Computed values

* clean rutile TiO$_2$(110), surface Ti atom (bonded to 5 O, and to O of the adsorbate; 1.2 Å below the adsorbate-free surface's top heavy atom; one of 2 alike) beside reacted acetylacetone (enol) (split into C5H7O2 (on Ti) and H (on O)), adsorption density 0.87 nm⁻²: r2SCAN ΔSCF on r2SCAN+rVV10 geometries (remark: its calibration, in a metal, may not carry over; other products may be lower; less sure, as electrons probably drifted into a level that the hole pulls down; less sure for a transition metal in a compound) binding energy E$_b$ of the titanium 2p3/2 level with respect to the vacuum level of the surface without adsorbates (calibrated to one measured line) 463.93 eV